Calculated properties

Q: What does DFT-HSE06 give for cubic GaRhRuZr in F-43m, cubic (remark: without LO-TO splitting)?
A: The highest optical phonon frequency at Γ is 225 cm⁻¹.

Q: What does DFT-r2SCAN give for trigonal InCdRbF6 in P312, trigonal?
A: The density ρ is 4.100 g cm⁻³, the avg. NN distance r_NN is 2.187 Å, the unit-cell parameter a is 5.837 Å and the ⟨d_NN⟩ (F site, 2-fold coordination) is 2.163 Å.

Task: estimate the SevenNet-0 (machine-learned potential) result for orthorhombic Al3Ru4Nb in Pmmm, orthorhombic.
Answer: polycrystalline shear modulus in the Voigt-Reuss-Hill approximation 62.46 GPa, aggregate Young's modulus Y (VRH) 170.0 GPa, Poisson's ratio (Voigt–Reuss–Hill average) 0.361, polycrystalline longitudinal sound velocity 5.824 km/s, speed of sound (shear waves, polycrystal) 2.715 km/s and Debye temperature from elastic wave velocities 376.2 K

Q: What does PET-OMAD-S+D3(BJ) (machine-learned potential) give for AgIn3Sb2Te2 in P-4m2 (+1% biaxial strain in the (001) plane)?
A: The elastic strain energy is 1.035 meV/atom and the mean in-plane normal stress in the tension-positive convention is 0.473 GPa.

Task: estimate the DFT-PBEsol result for TaNb3AsBi3 in Pmm2 (+2.4% uniaxial strain along [010]).
Answer: volume per atom 21 A^3/atom

Q: What does PBEsol+D3(BJ) give for orthorhombic Al3GaSb2Bi2 in Fmm2, orthorhombic (-3% uniaxial strain along [010])?
A: The elastic strain energy is 6.480 meV/atom and the axial stress under uniaxial loading (tensile positive) is -2.338 GPa.

Task: estimate the DFT-PBEsol result for cubic InZnLaSc in F-43m, cubic.
Answer: intrinsic resistivity at 300 K 67 μΩ-cm

Task: estimate the DFT-PBEsol result for orthorhombic ZrBaS3 in Cmmm, orthorhombic (remark: without LO-TO splitting).
Answer: highest optical phonon frequency at Γ 387 cm⁻¹

Q: What does DFT-r2SCAN give for monoclinic NaHClBr in Cm, monoclinic (+1.5% biaxial strain in the (100) plane) (remark: doubtful: two programs disagree under PBEsol)?
A: The distance from chlorine to the closest atom in its first coordination shell is 1.427 Å and the first-shell Cl bond distance (max.) is 1.427 Å.

Task: estimate the MACE-MPA-0 (machine-learned potential) result for orthorhombic MnCdTe2 in Pmm2, orthorhombic (remark: not the ground state).
Answer: softest optical mode frequency at q = 0 (negative if unstable) 25.88 cm⁻¹

Task: estimate the DFT-PBEsol result for InAl7N5AsP2 in Pm (-1% uniaxial strain along [010]).
Answer: volume per atom 14 A^3/atom

Task: estimate the r2SCAN+rVV10 result for Nb4NiRu in P2/m.
Answer: average DOS within approximately ±0.4 eV of the Fermi level 1.016 states/eV per atom